First-principles data

LDA predicts that Sb substituting for Nb in TaNbC2 (P-6m2) (1 in 9) has an energy of substitution of 3.57 eV.
PBEsol predicts that W substituting for Ta (site 1 of 2) in LuScTa2O8 (P2) (1 in 4) has an energy of substitution of 3.66 eV.
PBE gives S substituting for As (site 2 of 5) in In4Ga2PAs5 (P3m1) (1 in 15) (remark: doubtful: it includes the strain energy of another functional's geometry) an energy of substitution of -0.32 eV.
MACE-MPA-0 (machine-learned potential) predicts that Ga incorporated on the Mg sublattice (next to 1 Se and 3 Te) in CdMg3SeTe3 (Pmm2, #25) (1 in 12) has an energy of substitution of 1.78 eV.
PBEsol predicts that Zn substituting for Li (9-fold site) in hexagonal Li3P (P63/mmc) (under +2% of biaxial strain in the (0001) plane, 1 in 54) (remark: doubtful) has an energy of substitution of 0.97 eV.
PBE predicts that O substituting for N (next to 3 Al and 1 In) in In2GaAl3N6 (Cm) (1 in 18) (remark: doubtful: it includes the strain energy of another functional's geometry) has an energy of substitution of -1.52 eV.
LDA gives Cd incorporated on the Ga sublattice in AlGaN3Sc (I4mm, #107) (1 in 5) (remark: doubtful: it includes the strain energy of another functional's geometry) an energy of substitution of 2.81 eV.
LDA gives Zn substituting for Pt in L12 PtAu3 (Pm-3m) (1 in 8) (remark: doubtful: it includes the strain energy of another functional's geometry) an energy of substitution of -1.11 eV.
MACE-MPA-0+D3(BJ) (machine-learned potential) gives I incorporated on the Se sublattice (site 1 of 3) in As2Sb2Se3Te3 (Cm, #8) (1 in 9) an energy of substitution of 0.05 eV.
r2SCAN gives S incorporated on the N sublattice (site 7 of 8) in In2N8Sc5Y (R3m, #160) (1 in 24) an energy of substitution of 0.87 eV.
PBEsol+D3(BJ) gives B substituting for Si in Ge7Si (R3) (1 in 4) (remark: doubtful: it includes the strain energy of another functional's geometry) an energy of substitution of 0.55 eV.
PBEsol predicts that Se substituting for N in TiN (I4/mmm) (under -0.75% of biaxial strain in the (001) plane, 1 in 16) has an energy of substitution of 5.99 eV.
PBEsol predicts that vanadium incorporated on the Mo sublattice in C2CrMo (P6_3/mmc, #194) (1 in 8) has an energy of substitution of -0.44 eV.
vdW-DF gives Ca incorporated on the K sublattice in rhombohedral potassium niobium oxide (R3m, #160) (1 in 7) (remark: doubtful: it includes the strain energy of another functional's geometry) an energy of substitution of -1.71 eV.
PBEsol predicts that Si substituting for As (next to 3 Ga and 1 In) in InGa2As3 (Imm2) (1 in 15) has an energy of substitution of 1.32 eV.
rev-vdW-DF2 predicts that Mg incorporated on the Sb sublattice (site 1 of 3) in BiSb3Se6 (Cm, #8) (1 in 9) has an energy of substitution of -1.59 eV.
r2SCAN+rVV10 predicts that Bi substituting for W in WMoS4 (P-6m2) (1 in 4) (remark: doubtful: it includes the strain energy of another functional's geometry) has an energy of substitution of 6.51 eV.
r2SCAN predicts that W substituting for Hf in Hf2CN (R-3m) (1 in 14) has an energy of substitution of 3.13 eV.
PBEsol gives I substituting for Te in pyrite-type MgTe2 (Pa-3) (1 in 16) (remark: doubtful: it includes the strain energy of another functional's geometry) an energy of substitution of -0.05 eV.
LDA gives N incorporated on the S sublattice in GaIn3SSe3 (P3m1, #156) (under -3% of biaxial strain in the (0001) plane (on the ordered crystal's own axes), 1 in 4) (remark: doubtful: it includes the strain energy of another functional's geometry) an energy of substitution of 2.44 eV.
PET-OMAD-S+D3(BJ) (machine-learned potential) gives Te incorporated on the S sublattice in tungsten disulphide (P6_3/mmc, #194) (1 in 16) an energy of substitution of 1.65 eV.
PET-OMat-S (machine-learned potential) predicts that Fe substituting for Co in VCoSi (F-43m) (1 in 16) has an energy of substitution of 0.39 eV.
PET-OMat-S (machine-learned potential) gives Pd incorporated on the Ru sublattice (next to 8 Ru and 4 Ta) in NbRu6Ta (P4/mmm, #123) (1 in 24) an energy of substitution of -0.39 eV.
LDA gives Zn substituting for Co in CoNiSi4 (P4/mmm) (1 in 4) (remark: doubtful: it includes the strain energy of another functional's geometry) an energy of substitution of 3.74 eV.